Computed values

DD-RSH-CAM predicts that a molybdenum dopant on a silicon site (MoSi) in 3C-silicon carbide (space group F-43m, #216) has an emission linewidth at 300 K for hole capture by the 0 charge state of 0.42 eV.